{"compound": "RbLiBa2Th4CO3F12", "space_group": "Cmme", "method": "G0W0 from r2SCAN", "calculated fundamental band gap from G₀W₀ [eV]": 4.64}
{"compound": "MgBe4Se2S3", "space_group": "Imm2", "method": "r2SCAN+rVV10", "E_f [eV per atom]": -1.17}
{"compound": "Ag8MgAl7O16 (24-1) surface", "space_group": "C2/m", "method": "BEEF-vdW, on RPBE's structures", "adsorption energy ΔE_O calculated with the BEEF-vdW functional [eV]": 3.11, "OOH adsorption energy (BEEF-vdW) [eV]": 4.04, "BEEF-vdW adsorption energy of O relative to that of OOH [eV]": -0.93}
{"compound": "LiCuSi2B12", "space_group": "Pc", "method": "hybrid DFT (HSE06)", "Heyd–Scuseria–Ernzerhof (HSE06) bulk modulus B [GPa]": 183, "HSE06 shear modulus G [GPa]": 140, "modulus of elasticity (HSE06) [GPa]": 335}
{"compound": "MgMo2O7", "space_group": "Pa-3", "method": "DFT (r2SCAN)", "bulk modulus K [GPa]": 30}
{"compound": "Cu3Sb2Te3 (310) surface", "space_group": "Pmmn", "system": "slab: large", "method": "DFT (r2SCAN)", "ΔE_F* (r2SCAN) [eV]": -0.51}
{"compound": "Pt2GaO6", "space_group": "P4_2/mnm", "method": "DFT (r2SCAN)", "volumetric mass density [g cm⁻³]": 9.75, "energy relative to competing phases [meV per atom]": -7, "cohesive energy E_c [eV per atom]": 4.48, "density of states at the Fermi level [per eV per atom]": 0.36}
{"compound": "FePtP6", "space_group": "C2/m", "method": "hybrid DFT (HSE06)", "calculated direct gap E_g^dir [eV]": 0.58}